Simulation summary

When AgPd2Sb4V2 in I4/mmm, no. 139 is calculated with GGA-PBE, the enthalpy of formation is 0.10 eV atom⁻¹.

When lithium selenide in Fm-3m, no. 225 is calculated with PET-OMat-S (machine-learned potential), the enthalpy of formation is -1.27 eV atom⁻¹. Measurements on it find a formation enthalpy of -434.1 kJ/mol (298 K, average of two measurements, calorimetry).

We ran DFT-LDA on BiHf2LiO6 in Fm-3m, no. 225 and found that its enthalpy of formation is -2.83 eV atom⁻¹.

When Al12MoTaTi2 in P4/mmm, no. 123 is calculated with PET-OMat-S (machine-learned potential), the enthalpy of formation is -0.35 eV atom⁻¹.

We ran GGA-PBE on C5Si4Zr in R3m, no. 160 and found that its enthalpy of formation is -0.12 eV atom⁻¹.

When FeO4PRb in P21, no. 4 is calculated with PBE+U, the enthalpy of formation is -2.44 eV atom⁻¹.

We ran AM05 on ordered CdS0.6Se0.4 in I-4m2, no. 119 and found that its enthalpy of formation is -0.58 eV atom⁻¹.

When ScBi2AlO6 in R3 is calculated with PW91, the enthalpy of formation is -2.28 eV atom⁻¹.

We ran DFT-LDA on HfNbO6Pb2 in P4/mmm, no. 123 and found that its enthalpy of formation is -2.62 eV atom⁻¹.

When AlIn2N4Y in Pmm2, no. 25 is calculated with DFT-LDA (remark: doubtful: it includes the strain energy of another functional's geometry), the enthalpy of formation is -0.78 eV atom⁻¹.

We ran PET-OMAD-S (machine-learned potential) on Al2Ga4N8SbSc in I-4m2, no. 119 and found that its enthalpy of formation is -0.66 eV atom⁻¹.

We ran GGA-PBEsol on ScGa2Y3N6 in Cm and found that its enthalpy of formation is -1.21 eV atom⁻¹.

We ran DFT-LDA on C2GeTa in P3m1, no. 156 (ordering with P3m1 symmetry, 38% of pairs unlike) and found that its enthalpy of formation is 0.34 eV atom⁻¹.

When H2LiMg in P4/mmm, no. 123 is calculated with WC (remark: doubtful: it includes the strain energy of another functional's geometry), the enthalpy of formation is -0.04 eV atom⁻¹.

We ran r²SCAN on BaIrO4Sr in I4mm, no. 107 (remark: doubtful: it includes the strain energy of another functional's geometry) and found that its enthalpy of formation is -2.16 eV atom⁻¹.

We ran rev-vdW-DF2 on ordered GeS0.5Se1.5 in P3m1, no. 156 and found that its enthalpy of formation is -0.17 eV atom⁻¹.